[MACE-MPA-0 (machine-learned potential)] Ag₂Cu₇ [Immm] (remark: without LO-TO splitting): highest-frequency Γ mode without LO–TO splitting = 232 cm-1
[PET-OMat-S (machine-learned potential)] V2Si5C7 [R3m] (remark: without LO-TO splitting): highest-frequency Γ mode without LO–TO splitting = 850 cm-1
[PET-OMat-S+D3(BJ) (machine-learned potential)] TiSn₂S₃Se₃ [R3] (remark: without LO-TO splitting): highest-frequency Γ mode without LO–TO splitting = 322 cm-1
[PBEsol] BaBiS₃ [Pm3̄m] (remark: without LO-TO splitting): highest-frequency Γ mode without LO–TO splitting = 277 cm-1
[PBEsol] WMo₈ [I4/mmm] (remark: without LO-TO splitting): highest-frequency Γ mode without LO–TO splitting = 260 cm-1
[PBEsol] KInTe [Cmcm] (remark: without LO-TO splitting): highest-frequency Γ mode without LO–TO splitting = 177 cm-1
[PBEsol] Ba2SrGaO [P4/mmm] (remark: without LO-TO splitting): highest-frequency Γ mode without LO–TO splitting = 246 cm-1
[HSE06] Hf₃PdNi₂ [P4/mmm] (remark: without LO-TO splitting): highest-frequency Γ mode without LO–TO splitting = 152 cm-1
[PET-MAD-S 1.6 (machine-learned potential)] Mg₆STe₅ [P3m1] (remark: without LO-TO splitting): highest-frequency Γ mode without LO–TO splitting = 376 cm-1
[PBEsol] Y₄Ir₇Pb₆ [Im3̄m] (remark: without LO-TO splitting): highest-frequency Γ mode without LO–TO splitting = 184 cm-1
[SevenNet-0 (machine-learned potential)] MgHg₂S₃ [Cc] (remark: without LO-TO splitting): highest-frequency Γ mode without LO–TO splitting = 313 cm-1
[SevenNet-l3i5 (machine-learned potential)] HfV₂CrC₄ [R3m] (remark: without LO-TO splitting): highest-frequency Γ mode without LO–TO splitting = 706 cm-1